Within PBEsol ΔSCF on r²SCAN+rVV10 geometries, a C atom (in C12H31MoN4; bonded to 3 H and N; one of 4 alike) of the adsorbed product of the step O-H* + Mo(NtBu)2(NMe2)2 → O-Mo(NtBu)(NHtBu)(NMe2)2* on α-cristobalite SiO2(101) with 4.9 Q³ silanols/nm² (surface concentration Γ = 0.61 nm⁻²) (remark: its lab check passed, but had no case like this; the product may have lower forms) is found to have a core-level C 1s binding energy (from the vacuum level of the adsorbate-free surface, calibrated to one measured line) of 290.56 eV.
Within r²SCAN ΔSCF on r²SCAN+rVV10 geometries, a C atom (bonded to H, O and 2 C) of intact adsorbed AlMe2(OiPr) on bare NiAl(110) (coverage 1.08 per nm²) (remark: its lab check passed, but had no case like this) is found to have a core-level C 1s binding energy (from the Fermi level, calibrated to one measured line) of 286.10 eV.
Within PBEsol ΔSCF on r²SCAN+rVV10 geometries, a C atom (bonded to 2 H, C and S) of intact adsorbed BuSH on bare Cu(111) surface (surface concentration Γ = 1.14 nm⁻²) (remark: its lab check passed, but had no case like this) is found to have a core-level C 1s binding energy (from the Fermi level, calibrated to one measured line) of 285.28 eV.
Within PBEsol ΔSCF on r²SCAN+rVV10 geometries, a C atom (bonded to 3 H and C) of intact adsorbed Pt(MeCp)Me3 on Ru(0001) with one hcp-bound O atom per four top-layer Ru atoms (2×2 periodicity) (surface concentration Γ = 0.99 nm⁻²) (remark: its lab check passed, but had no case like this; partly dissociated, with a bond stretched by over 18%) is found to have a core-level C 1s binding energy (from the Fermi level, calibrated to one measured line) of 284.90 eV.